Calculated properties

* MnRh4Ge2 (R-3m), (0001) surface: r²SCAN specific surface energy 1.5 J m⁻²
* monoclinic indium disilicate (In2Si2O7) (C2/m, no. 12): AFQMC on cohesion (against r2SCAN+rVV10) AFQMC correction to E_coh -0.10 eV atom⁻¹
* hexagonal vanadium gallium carbide V4GaC2 (P6_3/mmc, no. 194): r²SCAN heat of formation -0.6 eV atom⁻¹
* gallium phosphide (GaP): r²SCAN D_calc 4.13 g/cm3, energy above the lowest-energy combination of other phases -459 meV atom⁻¹, cohesive energy (E_coh) 3.64 eV atom⁻¹; vs measured: density 4.14 g/cm³, cohesive energy 3.56 eV per atom
* ScMgMo (P4/nmm): RPA on RPBE's orbitals, for r2SCAN's lowest face RPA surface energy 0.76 J m⁻²
* tetragonal chromium gallium nitride Cr3GaN (P-4m2, no. 115), (110) facet: r²SCAN specific surface energy 1.9 J m⁻²
* orthorhombic tin telluride (SnTe) (Pnma, no. 62): r2SCAN+rVV10 computed energy band gap 0.3 eV; vs measured: SnTe (rock-salt, Fm-3m): band gap 0.3 eV (0 K, direct)
* tetragonal magnesium platinum silicide MgPt2Si2 (P4/nmm, no. 129), (101) facet: r²SCAN work function 4.1 eV